First-principles data

BN in F-43m, Be on B's site next to Mg on B's site, charge -1, spin 1/2, about Cs symmetry, nucleus: N with 3 B at 1.50 to 1.52 Å and 1 Mg at 1.85 Å, 2.96 Å from the atom with the most spin | r²SCAN on HSE06 geometries | CQ(¹⁴N) -3.02 MHz | Voronoi spin population of the atom 0.038 electrons
wurtzite aluminum nitride, complex of an Al vacancy and Hf incorporated on the Al sublattice (V_Al–Hf_Al), charge 0, spin 1, about Cs symmetry, nucleus: N with 3 Al at 1.87 to 1.89 Å, with the most spin, mean of 2 alike | r²SCAN on HSE06 geometries | CQ(¹⁴N) 5.38 MHz | Voronoi spin population of the atom 0.811 electrons